First-principles data

F-43m SiGe host with vanadium incorporated at 1.56% of the silicon lattice positions (3.7×10²⁰ cm⁻³), chemically ordered alloy, periodic neutral impurities, r2SCAN lattice of the undoped host, spin-orbit coupling neglected by TASK on r²SCAN geometries (remark: not checked against measurements) => V-projected weight of the conduction-band edge 13 %, E_c(minority spin) − E_c(majority spin) 0.023 eV